Calculations on Hg3Be2Se5 (space group R3m) with SevenNet-0 (machine-learned potential) yield a lowest zone-center optical phonon frequency (negative if imaginary) of 14.09 cm⁻¹. With PBEsol, we obtain for BaSiCl6 (space group Fm-3m) a Poisson's ratio (Hill) of 0.361. With EAM (force field), we obtain for Mo1 Pt4 W1 (space group P4/mmm, No. 123) (+0.8% [001] uniaxial strain) (remark: without LO-TO splitting) a maximum zone-center phonon frequency (no LO-TO splitting) of 181 cm⁻¹. With rev-vdW-DF2, we obtain for Ge3 S4 Se2 (space group C2/m, No. 12) (remark: without LO-TO splitting) a maximum zone-center phonon frequency (no LO-TO splitting) of 347 cm⁻¹. With LDA, we obtain for Cd1 Ga2 O4 (space group P4̄2m, No. 111) a ΔHf of -1.74 eV/atom. When Cd1 Ga2 O4 (Fd-3m) is measured, the formation enthalpy is -324.1 kcal/mol (298 K). Calculations on Al1 Nb2 Ru6 Ti3 (space group C2/m, No. 12) with r2SCAN yield a calculated energy gap of 0.00 eV. With PBEsol, we obtain for Br1 Cl5 Cs2 Li4 (space group I4̄2m, No. 121) a modulus of rigidity (Hill average) of 10.38 GPa, an aggregate Young's modulus Y (VRH) of 26.91 GPa, a highest Gamma-point phonon wavenumber of the calculated cell of 396.5 cm⁻¹, an energy relative to the composition-weighted average of CsLi₂Br₃ and CsLi₂Cl₃ in their P4̄m2 forms of 7.318 meV atom⁻¹, a Poisson's ratio (Hill) of 0.297 and a longitudinal sound velocity vl (polycrystalline) of 3.451 km s⁻¹. Calculations on Ir1 Pt10 Rh1 (space group C2/m, No. 12) with PBEsol yield a bulk modulus B0 of 296 GPa. With WC, we obtain for In2SnTe (space group I-42d) a calculated energy gap of 0.00 eV. With HSE06, we obtain for Cd1 Pb2 Se4 Sn1 (space group R3m, No. 160) (remark: without LO-TO splitting) a maximum zone-center phonon frequency (no LO-TO splitting) of 161 cm⁻¹. With PBEsol, we obtain for Co1 Li2 O2 S2 Sr2 (space group I4/mmm, No. 139) a magnetization M of 0.21 μ_B/atom. Calculations on PdSi2P3 (space group Imm2) with r2SCAN yield a crystallographic density Dx of 3.858 g/cm3, an average nearest-neighbor distance of 2.260 Å, a unit cell dimension a of 3.547 Å, a b-axis length of 11.31 Å, a lattice constant c of 5.483 Å and an average Pd-site bond length (4 nearest neighbors) of 2.343 Å. With CHGNet 0.3.0 (machine-learned potential), we obtain for In6GaAs3Sb4 (space group Cm) a V/N of 32.2 Å³ per atom. With mBJ, we obtain for In1 O3 Sc1 (space group Imma, No. 74) (using the YScO₃ cell parameters) a calculated energy gap of 2.89 eV. With PBEsol, we obtain for Al1 Cu2 Pt1 (space group P4/mmm, No. 123) a bulk modulus B0 of 187 GPa. With HSE06, we obtain for C1 N1 Nb2 Ru2 (space group Pm, No. 6) (using the Mo₂Ru₂CN cell parameters) an electronic DOS in a window of about ±0.2 eV centered on the Fermi energy of 0.454 states/eV per atom.